free-standing (-111) slab of monoclinic (P21/c) Hf₀.₅Zr₀.₅O₂ with 6 cation layers, layer-ordered Hf/Zr, no adsorbates, 1 Ba on Hf sites with 1 O vacancy per 44 Å² cell, dopants in the middle layers by PBEsol on r²SCAN+rVV10 geometries (remark: not checked against measurements) → E_sol(Ba) per Ba, rocksalt BaO absorbed, monoclinic HfO₂ expelled 1.746 eV per Ba, absolute difference in vacuum-level step between the doped and undoped films 0.23 eV